alpha-Bi₂Te₃, sheet, 1 monolayer by rev-vdW-DF2 → electron affinity 4.57 eV; vs experiment: Bi2Te3 (R-3m): electron affinity 5.2 eV
In2Si2O7 (C2/m), (110) surface, 5.2 Å film by LDA → electron affinity 5.63 eV
HfZrO4 (Pc), (010) surface, 15.1 Å film by PBEsol → electron affinity 3.61 eV
Cd5S3Se2 (R3m), (11-20) surface, 8.5 Å film by MS2 → electron affinity 4.26 eV
CdI2-type PtSe₂, sheet, 1 monolayer by LDA → electron affinity 4.63 eV
trigonal Cu₂GaInO₄ (P3̄m1), (101̄0) surface, 10.9 Å slab by revPBE+D3(BJ) → electron affinity 4.41 eV
Hf2ZrSe6 (P-31m), sheet, 2 layers by HSE06@PBE → electron affinity 4.74 eV
rhombohedral Sb₂Te₃ (R3̄m), sheet, 1 monolayer by HSE06 → electron affinity 4.09 eV
trigonal As₂Ga₃Sb (P3m1), (112̄0) surface, 8.3 Å slab by RPBE → electron affinity 3.64 eV
monoclinic AlBN₂ (Cm), (010) surface, 4.1 Å slab by LDA → electron affinity 3.95 eV
scrutinyite-type O₂Sn, (010) surface, 8.7 Å slab by revPBE+D3(BJ) → electron affinity 6.10 eV; vs experiment: O2Sn (P42/mnm): electron affinity 4.9 eV
rhombohedral Hg₂S₅Zn₃ (R3m), (112̄0) surface, 7.8 Å slab by r²SCAN → electron affinity 4.25 eV
trigonal Cl₂Co (P3̄m1), sheet, 1 monolayer by TPSS → electron affinity 5.59 eV
trigonal Al₂NP (P3m1), (112̄0) surface, 5.2 Å slab by PBE → electron affinity 3.92 eV
Br₆MgSn, sheet by PBE+D3 → electron affinity 5.26 eV
ScTlS2 (P63/mmc), (11-20) surface, 3.7 Å film by LDA → electron affinity 3.54 eV